With SevenNet-l3i5 (machine-learned potential), we obtain for CoCuSn8 [C222] a minimum optical phonon frequency ω_min at the Γ point (imaginary modes negative) of 35.33 cm⁻¹.
Calculations on AgIn2SbTe2 [I-4m2] with PET-OMAD-S (machine-learned potential) yield an elastic stiffness c44 of 22.05 GPa, a VRH Poisson's ratio of 0.313, an isotropic aggregate VP of 3.211 km/s, a vt (polycrystal) of 1.676 km/s and a Debye characteristic temperature from elastic data of 172.9 K.
Calculations on ScLiSTe [R-3m] with PET-OMat-S (machine-learned potential) yield an elastic stiffness c44 of 24.31 GPa, a VRH Poisson's ratio of 0.357, an isotropic aggregate VP of 4.145 km/s, a vt (polycrystal) of 1.956 km/s and a Debye characteristic temperature from elastic data of 231.6 K.
Calculations on SrIrRh [Imma] with hybrid DFT (HSE06) (remark: without LO-TO splitting) yield a highest-frequency Γ mode without LO–TO splitting of 202 cm⁻¹.
With r2SCAN+D3(BJ), we obtain for Ba2SrCaTa2O9 [P-3m1] a CBM effective mass of 0.66 m_e.
Calculations on Mg6GeO8 [Fm-3m] with DFT-LDA yield a CBM effective mass of 0.36 m_e.
With MACE-MPA-0+D3(BJ) (machine-learned potential), we obtain for K2LiSb [F-43m] a ΔEf of -0.4 eV/atom.
With DFT (PBEsol), we obtain for BeZn2S2Se [P3m1] a harmonic average of the effective mass of holes over crystal directions of 0.352 m_e, a Hill shear modulus of 36.41 GPa, a Young's modulus (Voigt–Reuss–Hill average) of 94.50 GPa, an elastic stiffness c11 of 128.6 GPa and an elastic stiffness c12 of 51.60 GPa.
Calculations on Nb2WMoC4 [P3m1] with PET-OMat-S (machine-learned potential) yield a Hill shear modulus of 166.6 GPa, a Young's modulus (Voigt–Reuss–Hill average) of 423.9 GPa, an elastic stiffness c11 of 532.3 GPa, an elastic stiffness c12 of 190.9 GPa, an elastic stiffness c13 of 161.5 GPa and an elastic stiffness c33 of 719.6 GPa.
With hybrid DFT (HSE06), we obtain for YLuPdZnO6 [R3] a volume of 12 Å3/atom.
Calculations on CaMnSe2O8 [C2/m] with CHGNet 0.3.0 (machine-learned potential) yield a minimum optical phonon frequency ω_min at the Γ point (imaginary modes negative) of 73.88 cm⁻¹.
Calculations on ordered AlP0.6Sb0.4 [I-4m2] with M06 yield a theoretical bandgap energy of 2.2 eV.
With HISS, we obtain for ordered MgSnP1.5As0.5 [C2] (+0.75% biaxial strain in the (001) plane) a minimum optical phonon frequency ω_min at the Γ point (imaginary modes negative) of 90.38 cm⁻¹.
With DFT-LDA, we obtain for Ag6BiSb [Pmm2] a density of states N(E) averaged over approximately EF ± 0.4 eV of 0.275 states/eV per atom and an energy of mixing ΔE_mix (reference states: Ag3Sb and Ag3Bi, both in space group Pmmn) of 5.590 meV/atom.
With PET-OMAD-S (machine-learned potential), we obtain for BaCu2 [Fd-3m] a K0 of 46 GPa.
Calculations on CsInF2Cl2 [P4/mmm] with mBJ yield a theoretical bandgap energy of 5.7 eV.
With DFT (r2SCAN), we obtain for BaPtZn [P6_3/mmc] (+2% uniaxial strain along [11-20]) a volume of 26 Å3/atom.
Calculations on ordered Hf0.5Ti0.5Ag [P4mm] with MACE-MPA-0 (machine-learned potential) yield an elastic stiffness c44 of 83.60 GPa, a VRH Poisson's ratio of 0.327, an isotropic aggregate VP of 4.404 km/s, a vt (polycrystal) of 2.231 km/s and a Debye characteristic temperature from elastic data of 282.3 K.
With PBEsol+DMFT, we obtain for Rb2MnI4 [I4/mmm] (-0.75% biaxial strain in the (001) plane) a theoretical bandgap energy of 3.4 eV.
Calculations on MgFePt2 [P4/mmm] (-0.5% biaxial strain in the (001) plane) with hybrid DFT (HSE06) (remark: without LO-TO splitting) yield a highest-frequency Γ mode without LO–TO splitting of 302 cm⁻¹.
Calculations on ordered Mg2Sn0.5Ge0.5O4 [P3m1] with r2SCAN50 yield a theoretical bandgap energy of 7.8 eV.
With DFT (PBEsol), we obtain for AgHg2GaS4 [I-42m] (+2% biaxial strain in the (001) plane, other dimensions held) (remark: without LO-TO splitting) a highest-frequency Γ mode without LO–TO splitting of 309 cm⁻¹.
With DFT (r2SCAN), we obtain for CuAl4GaO8 [R3m] a volume of 9 Å3/atom.
With PET-OMat-S (machine-learned potential), we obtain for KTaAs2 [I-42d] (+0.8% biaxial strain in the (001) plane) a minimum optical phonon frequency ω_min at the Γ point (imaginary modes negative) of 27.10 cm⁻¹.
With DFT (r2SCAN), we obtain for YSc2InN4 [Pmm2] (+2% biaxial strain in the (010) plane, other dimensions held) an average nearest-neighbor distance of 2.310 Å, a minimum first-shell distance around Sc of 2.286 Å and a longest center-to-vertex distance in the Sc coordination polyhedron of 2.333 Å.
Calculations on Ba4PtP [P2/m] (+0.5% biaxial strain in the (010) plane) with hybrid DFT (HSE06) yield a volume of 49 Å3/atom.
Calculations on ordered Hg0.4Zn0.6S0.6Se0.4 [R3m] with DFT (PBEsol) yield an elastic stiffness c44 of 19.88 GPa, a VRH Poisson's ratio of 0.341, an isotropic aggregate VP of 3.850 km/s, a vt (polycrystal) of 1.893 km/s and a Debye characteristic temperature from elastic data of 223.4 K.
With DFT (r2SCAN), we obtain for KLiCdO2 [P3m1] a length of lattice vector a of 3.487 Å, a unit-cell edge length c of 6.883 Å, a crystallographic density Dx of 4.363 g/cm³, an average nearest-neighbor distance of 2.233 Å and a mean K–neighbor distance (9 nearest neighbors) of 2.819 Å.
With HSE06+D3(BJ), we obtain for AsO2 (arsenic dioxide) [Im-3m] (remark: without LO-TO splitting) a highest-frequency Γ mode without LO–TO splitting of 749 cm⁻¹.
Calculations on YPb2SbO6 [C2/m] (+4.5% shear strain between [001] and [010]) with hybrid DFT (HSE06) yield a theoretical lowest direct bandgap of 3.520 eV, a strain energy of 6.145 meV/atom and a shear stress σs of 3.073 GPa.
With MS-PBEl, we obtain for Sc2ZrInO [P4/mmm] a theoretical bandgap energy of 0.0 eV.
Calculations on MgRh2B2 [I4/mmm] with hybrid DFT (HSE06) yield a theoretical bandgap energy of 0.0 eV.